Calculated properties

LAK on r2SCAN geometries predicts that a Ga atom (bonded to 4 O; 3.99 Å from the defect) at an O vacancy holding one H (charge +1; as H on metal; the missing O was bonded to 1 Ga and 3 Zn; nearest metals Zn at 1.8 Å, Zn at 1.8 Å, Zn at 2.2 Å, Ga at 2.7 Å and Zn at 3.3 Å) in a-In–Ga–Zn–O with cation ratio In:Ga:Zn = 1:1:2 (remark: such values missed their lab check; a learned potential made the glass; the sign means little, as η is near 1) has a ⁷¹Ga quadrupole coupling constant (C_Q) of -12.3 MHz.